Ni at a Σ = 13 (431)[-111] symmetric tilt GB in face-centred cubic Cu, one solute atom per 0.98 nm² | PBEsol (remark: only its sign in r2SCAN was checked against measurements) | Δ(2γ_int) per solute atom in the Rice-Wang model, solute at its most stable site on either fracture surface (negative = embrittling) -0.01 eV
the aqueous cleavage of the Si-N bond of SiF3-NHBH2 (a cluster model of SiBN) by water, 3 further explicit waters, in pure water, associative path | PBE0-D3(BJ)/SMD//B3LYP-D4 (remark: this method missed its lab check) | ΔG$_{RC}$ relative to isolated reactants (T = 25 °C) 20.9 kJ/mol | free-energy difference at 25 °C (first intermediate, an adduct, minus separated reactants) 4.9 kJ/mol | G$_{rel}$ of the 2nd TS (3 H transfers, T = 25 °C, zero at isolated reactants) 47.6 kJ/mol | ΔG of the second intermediate vs. separated reactants (adduct, 25 °C) 18.1 kJ/mol | ΔG of the product complex vs. separated reactants (25 °C) -29.9 kJ/mol